Simulation summary

Compound	Symmetry	Case	experimental value	Method	Remark	ΔE_f [eV atom⁻¹]
Ba2MgZnN	P4/mmm	-	-	r2SCAN	-	-0.31
Ti3Pt	Pm-3n	-	-	HSE06	doubtful: it includes the strain energy of another functional's geometry	-0.69
TiPtPdAu	#119	-	-	r2SCAN	-	-0.69
HfZrGe2Se8	#82	-	-	vdW-DF-C09	doubtful: it includes the strain energy of another functional's geometry	-0.67
LaAg2AlIn	I4mm	3 + 3 superlattice	-	r2SCAN	-	-0.38
Hg5ZnS2Te4	#156	-	-	SCAN	doubtful: it includes the strain energy of another functional's geometry	-0.21
Mo2AlN	#187	-	-	PBEsol	-	-0.39
Ni3Sb	#221	-	Ni3Sb (δ, Pmmn): formation enthalpy -75.3 kJ/mol	PET-OMat-S (machine-learned potential)	-	-0.13
W2IrPt	Pmm2	1 + 1 superlattice	-	SevenNet-0 (machine-learned potential)	-	-0.38
Ni4BC	P-3m1	2 + 2 superlattice	-	PBEsol	-	0.04
CsKNbVN4	#216	superlattice with a 1 + 1 repeat	-	AM05	doubtful: it includes the strain energy of another functional's geometry	-0.74
AuAlZn	#129	superlattice with a 1 + 1 repeat	-	rSCAN	-	-0.30
RhPtAg	#13	superlattice with a 2 + 2 repeat	-	r2SCAN	-	0.07
CoPtCu	C2/m	-	-	MACE-MPA-0 (machine-learned potential)	-	-0.03
NaCuMnTeSe	#156	superlattice with a 3 + 3 repeat	-	SevenNet-0 (machine-learned potential)	-	-0.48
SiTe2	#205	-	-	PBEsol	-	0.15
Hf2Sn	#139	-	-	PBEsol	-	-0.37
BaSrCd2Bi2H2	#99	superlattice with a 1 + 1 repeat	-	PBEsol+D3(BJ)	-	-0.60
Ti2WAl2Ga	C2/m	-	-	HSE06	-	-0.29
Nb5Ru	C2/m	-	-	PBEsol	-	-0.17
ZrNbC	#156	superlattice with a 3 + 3 repeat	-	LDA	doubtful: it includes the strain energy of another functional's geometry	-0.56
antiperovskite Ba3SnO	#221	-	-	PBEsol+D3	-	-1.50
MnAlB	#12	-	-	PET-OMat-S (machine-learned potential)	-	-0.31
LaBrClI	P-1	2 + 2 superlattice	-	PBEsol	-	-2.16
AgSbTe	Pnma	-	-	PBEsol	-	0.02
RuPtCoNi2Al3	#160	superlattice with a 1 + 1 repeat	-	r2SCAN	doubtful: it includes the strain energy of another functional's geometry	-0.57
Zr2CuAs2	#194	-	-	r2SCAN	-	-0.92
ScGaNb2O8	#3	superlattice with a 1 + 1 repeat	-	LDA	doubtful: it includes the strain energy of another functional's geometry	-3.21
LuScMn2Ru2Ge4	C222	-	-	PBEsol	-	-0.51
Ta3Ti3Ge2	#155	superlattice with a 1 + 1 repeat	-	rSCAN	doubtful: it includes the strain energy of another functional's geometry	-0.31
PdPtSi	#123	superlattice with a 2 + 2 repeat	-	WC	-	-0.64
CsZnAs	#194	-	-	WC	doubtful: it includes the strain energy of another functional's geometry	-0.43